ordered Mg₀.₈Zn₀.₂O (space group I4/m) was studied in r²SCAN+rVV10, where its incompressibility equals 175 GPa.
Within r²SCAN+rVV10, GaFe₆ (space group R-3m) is found to have an incompressibility of 179 GPa.
GaHg₂AgS₄ (space group Pmn2₁) was studied in r²SCAN+rVV10, where its incompressibility equals 64 GPa.
Within r²SCAN+rVV10, CuHg2InSe4 (space group Cm) is found to have an incompressibility of 54 GPa.
Within r2SCAN, Ru₃TiC (space group Pm-3m) is found to have an incompressibility of 288 GPa.
GaAgY (space group C2/m) was studied in r2SCAN, where its incompressibility equals 83 GPa.
Within r²SCAN+rVV10, GaSr₃P₃ (space group Cmce) is found to have an incompressibility of 53 GPa.
InNaP₂Se₆ (space group Fdd2) was studied in r2SCAN, where its incompressibility equals 15 GPa.